Calculated properties

Compound	Case	Method	Remark	Imaginary wavenumber along the path with the sheet held still [cm-1]
one He atom on free-standing monolayer 1H-MoS2 with a vacancy of one Mo and all its six S neighbours	activated complex for permeation	r2SCAN+rVV10	within the noise	47